Simulation summary

Compound  Symmetry  Case  Functional  Remark  Result
monoclinic HfO2  P2_1/c, no. 14  tungsten interstitial, charge +3, spin 1/2, about C1 symmetry, nucleus: O with 1 W at 2.05 Å and 4 Hf at 2.13 to 2.51 Å, 2.05 Å from the atom with the most spin  PBEsol on HSE06 geometries  -  isotropic ¹⁷O HFCC -4.51 MHz; ¹⁷O anisotropic hfi parameter (A∥ − a)/2 -5.36 MHz; electric quadrupole interaction constant eQV_zz/h of O-17 -2.92 MHz; N↑ − N↓ in the atom's Voronoi cell 0.042 electrons
a free-standing (112) film of 8 cation layers cut from tetragonal (P42/nmc) Hf0.5Zr0.5O2  -  indexed on a 3.6 × 3.6 × 5.2 Å cell, Hf and Zr in alternate planes, with 2 × (O replaced by 2 F) on each face per 37 Å² cell  one-shot HSE06 on r²SCAN+rVV10 orbitals and geometries  not checked against measurements; the k-mesh can miss a band edge  electron affinity from the bulk CBM, averaged over both surfaces 4.13 eV
aqueous [Co(SO3)(H2O)5]  -  octahedral, quartet, ligand bound by 1 O; ligand, in any protonation state: sulfite  B3LYP-D4/C-PCM with no outer waters  -  O–H bond length for the most positively charged H 0.971 Å; E_ZPE 351.9 kJ mol⁻¹; coordination number of Co 6
amorphous InGaZnO4 with a low mass density of 5.53 g cm⁻³  -  O atom (bonded to 1 In, 2 Ga and 2 Zn; to 2 Ga and 3 Zn without the defect; 3.49 Å from the defect) at interstitial H (charge -1; as H on metal; nearest metals Zn at 1.6 Å, Ga at 2.0 Å, Zn at 3.0 Å, Zn at 3.1 Å and In at 3.2 Å)  DFT (r2SCAN)  such values missed their lab check; a learned potential made the glass; usually not the lowest form at this charge  ¹⁷O NMR quadrupolar coupling parameter C_Q 1.31 MHz; electric field gradient asymmetry parameter 0.72
amorphous SiO2 with 4.1×10¹⁴ OH/cm²  -  reaction [C4H10O3P]* + Ru(dmbd)(CO)3 → [C4H10O3P]Ru(dmbd)(CO)2* + CO (Ru(dmbd)(CO)3 = tricarbonyl(2,3-dimethylbutadiene)ruthenium) at a full inhibitor layer of butylphosphonic acid (bound by BuPO3H2 + OH* → PC4H10O3* + H2O; 3.4 per nm²), less one molecule per cell,, slab cell with a surface area of 1.45 nm²  rev-vdW-DF2//r²SCAN+rVV10  not checked against measurements; one patch of a glass that a learned potential made; the reference layer relaxed to a lower form; the slab has a lower form  energy change of reaction from isolated reactants to adsorbed products 0.82 eV; reaction energy from the separated reactants to the separated products 1.02 eV
zinc blende BAs  -  iron interstitial, at the chemical-potential limit giving the lowest formation energy, Δμ(Fe) = -0.39 eV (elemental reference)  r²SCAN with HSE06 band edges  a lower state may be missing; the defect may not keep this charge in a larger cell; not checked against measurements  formation energy E_f of the defect with charge +2 for a Fermi level at the top of the valence band 3.85 eV
a-InGaZnO (In:Ga:Zn = 4:1:1)  -  O atom (bonded to 2 In and 2 Ga at 1.87 to 2.22 Å), quenched, defect-free, sample ID 4  DFT (r2SCAN)  such values missed their lab check; a learned potential made the glass  ¹⁷O NMR quadrupolar coupling parameter C_Q 3.07 MHz; electric field gradient asymmetry parameter 0.41
ZnS  F-43m  intrinsic stacking fault on (111), under 3% tensile strain along the plane's normal, counting the work against that constant stress  PBEsol on r²SCAN geometries  -  change in electron potential energy across the fault in the direction of the cation face 0.012 eV
reaction Rh(CH2CHCH2)(CO)2(g) + 17/4 O2(g) → Rh(s) + 3 CO2(g) + 2 CO(g) + 5/2 H2O(g)  -  -  rev-vdW-DF2  this method missed its lab check, putting depositions too far uphill  ΔE_elec of reaction -16.84 eV; Gibbs free energy change at 200 °C for gaseous reactants and products each at 1 bar -18.09 eV; Gibbs free energy change at 300 °C for gaseous reactants and products each at 1 bar -18.36 eV; Gibbs free energy change at 400 °C for gaseous reactants and products each at 1 bar -18.63 eV
amorphous Al2O3 with 7.2×10¹⁴ OH/cm²  -  reaction [C2H5O]* + MoF6 → F* + [C2H5O]MoF5 at a full inhibitor layer of ethanol (bound by EtOH + OH* → C2H5O* + H2O; 5.4 per nm²), less one molecule per cell,, surface cell area 1.11 nm², p = 10 Pa  transition-state theory on optB88-vdW//r²SCAN+rVV10  not checked against measurements; from a constrained structure, not a true saddle; one patch of a glass that a learned potential made; the slab has a lower form; with estimated vibrations  log10(net TOF / s⁻¹) at 250 °C, without competing reactions 3.2; log10(net TOF / s⁻¹) at 400 °C, without competing reactions 2.3; log10(net TOF / s⁻¹) at 550 °C, without competing reactions 1.7
CoSi2  Fm-3m, no. 225  randomly located hydrogen interstitial defects (H_i), 12.1 defects per 100 lattice sites  DFT (PBEsol)  not fully relaxed  typical nearest-neighbor distance d(H–H) 3.35 Å; typical separation of H from its nearest Co neighbour 1.47 Å; typical separation of H from its nearest Si neighbour 1.96 Å; typical nearest-neighbor distance d(Co–Co) 3.68 Å; typical separation of Co from its nearest Si neighbour 2.28 Å; typical nearest-neighbor distance d(Si–Si) 2.59 Å
gas-phase dissociation PGMEA⁺ (rearranged) → CH3OCH2CHCH3⁺ (rearranged) + OAc  -  parent molecule: 1-methoxy-2-propyl acetate  ωB97M-V//ωB97X-D3(BJ)  not checked against measurements  energy of dissociation at 0 K 1.47 eV
CuAl2  I4/mcm, no. 140  C bound to the Al vacancy, 4-fold Al-coordinated C, relative to the defect-free host, chemical potentials of diamond and pure Al  r²SCAN+rVV10 on rescaled r²SCAN geometries  not checked against measurements  heat of solution without zero-point correction 2.34 eV
diamond (C)  -  hydrogen–vacancy complex (H(i)–Va(C)), charge -1, spin 1, about C3v symmetry, nucleus: C with 4 C at 1.49 to 1.55 Å, 1.49 Å from the atom with the most spin, mean of 3 alike  r²SCAN on HSE06 geometries  -  N↑ − N↓ in the atom's Voronoi cell -0.009 electrons
gas-phase dissociation TiCl2(NEtMe)⁺ (rearranged) → TiCl2 + NEtMe⁺ (rearranged)  -  -  ωB97M-V//ωB97X-D3(BJ)  not checked against measurements  energy of dissociation at 0 K 0.99 eV
sublimation Cu2(C14H25N2O)2(s) → Cu2(C14H25N2O)2(g) (C14H25N2O has SMILES COC(=NC1CCCCC1)[N-]C1CCCCC1)  -  molecular solid crystallizing in P21/c, primitive cell containing 2 formula units  PBE0-D4//rev-vdW-DF2  the same calculation in rev-vdW-DF2 missed its lab check on differences between like compounds  static-lattice sublimation energy 179.6 kJ mol⁻¹; subl. enthalpy (298 K) 176.6 kJ mol⁻¹; dispersion component (D4) of the static energy of sublimation 211.4 kJ mol⁻¹
pair of neutral Cl and Kr atoms in vacuum  -  lowest-energy spin-unrestricted solution found  scalar-relativistic r²SCAN  -  ⟨S²⟩ value at R = 0.5 Å 3.76; ⟨S²⟩ value at R = 0.6 Å 3.76; ⟨S²⟩ value at R = 0.7 Å 3.76; ⟨S²⟩ value at R = 0.8 Å 0.75; ⟨S²⟩ value at R = 0.9 Å 0.75; ⟨S²⟩ value at R = 1 Å 0.75
Sr3Sn5  Cmcm, no. 63  at the r2SCAN equilibrium geometry, lattice constants ordered b < a < c  r²SCAN + Boltzmann transport with a constant mean free path  this method missed its lab check; the bands' parts of the mean Hall coefficient nearly cancel, so unequal scattering could change even its sign  nH(295 K) from the magnitude of the mean Hall coefficient 5.62 ×10²² cm⁻³; Hall mobility μH at 295 K per nanometer of mean free path 0.340 cm²/Vs
[Ru(H2O)6]³⁺(aq) + HPO4²⁻(aq) ⇌ [Ru(HPO4)(H2O)5]⁺(aq) + H2O  -  ligand, in any protonation state: phosphate  r²SCAN-D4/SMD//B3LYP-D4 with 12 explicit outer waters  the same calculation in ωB97M-V/SMD missed its lab check; the method's mean absolute error on like measurements is 1.9 log units  log10 of the complex formation constant at 25 °C 9.1
S occupying the Ru sublattice at the Σ9 (221)[1-10] symmetric tilt boundary of CsCl-structured RuAl  -  1.25 solutes per nm² of boundary  PBEsol + Landauer transport  the same calculation in r2SCAN missed its lab check on pure metals' clean boundaries; may not be converged  added area-specific resistance vs. the undoped boundary 0.235 fΩ m²; Sharvin-corrected specific resistance 1.05 fΩ m²; average electron reflection coefficient 59.2 %; ballistic Landauer conductance per unit area 0.5618 ×10¹⁵ S/m²
180° domain wall on the (31-40) plane in wurtzite ZnSe  -  kinked IDB*, kink spacing 3½ cells, migrating by kink motion, +3% biaxial strain perpendicular to the polar axis  r²SCAN+rVV10  not checked against measurements; small changes of the gap are unreliable  calculated band gap Eg (of a single domain, on the supercell's k-mesh) 1.72 eV; calculated band gap Eg (with the walls, on the supercell's k-mesh) 1.71 eV; ΔEv (relative to single domain) 0.03 eV; conduction-band edge shift relative to a single domain 0.01 eV
an O vacancy with 2 N in place of 2 O beside it near the interface of amorphous SiO2 on amorphous InGaZnO4 (model 2)  -  1.2 Å into the amorphous InGaZnO4 from interface 1  hybrid DFT (HSE06)  one site in one model; the glass itself may hold the carrier; includes a wider rearrangement of the stack; this method missed its lab check  (+3/+1) charge transition level above the a-InGaZnO4 VBM 0.61 eV
Cl/Cu(100) with 7.9 Cl atoms nm⁻² adsorbed on the originally clean surface  -  reaction HCl(g) → Cl(surface) + 1/2 H2(g), A = 1.01 nm² per surface cell  r²SCAN+rVV10  this method missed its lab check  avg. reaction energy, zero to current coverage -1.46 eV
gas-phase addition of SiH4 to MoO2Cl2 to form MoH(O)(SiH3O)Cl2  -  -  transition-state theory with Eckart tunneling on r²SCAN-D4//ωB97X-D3(BJ)  not checked against measurements; may be far slower at low pressure  log10(k∞/cm³ molecule⁻¹ s⁻¹) at 100 °C -24.8; log10(k∞/cm³ molecule⁻¹ s⁻¹) at 200 °C -22.4; log10(k∞/cm³ molecule⁻¹ s⁻¹) at 300 °C -20.7; log10(k∞/cm³ molecule⁻¹ s⁻¹) at 400 °C -19.6